DFT results

| formula | space group | case | functional | remark | wavenumber of the lowest-lying optical phonon at the Brillouin zone centre (negative if imaginary) [cm^-1] |
|---|---|---|---|---|---|
| hcp argon | P6₃/mmc | 4 GPa | HSE06+D3 | doubtful: two programs disagree under rVV10 | 67.53 |
| Pt₂Sn₂S₇Te | Cm | [001], [010] shear strain component = +3.6% | PET-MAD-S 1.6 (machine-learned potential) | - | 70.07 |